DFT results

Ga4Te3SSe2 (space group Cm) by PET-OMat-S (machine-learned potential) => bulk modulus 21 GPa
LaYNb4Ru6 (space group I4/mmm) by MACE-MPA-0 (machine-learned potential) => bulk modulus 150 GPa